First-principles data

When the silver interstitial in Ca4GeN4 (P21/c) is calculated with r²SCAN, against HSE06's band edges, the donor CTL below the CB minimum is 0.78 eV and the trap depth of the deepest defect level, relative to the nearest band edge is 0.78 eV.